Compound	Symmetry	Case	Theory	Total spin-up minus spin-down population of the Hf atoms [electrons]	Total spin-up minus spin-down population of the O atoms [electrons]	Total spin-up minus spin-down population of the S atoms [electrons]
monoclinic HfO2	P2_1/c, No. 14	sulfur-for-oxygen substitution, charge state -1, total spin 1/2, O site with CN = 3 (avg. O–Hf 2.08 Å), point group ≈ C1	DD-PBE0 on HSE06 geometries	0.67	0.32	0.01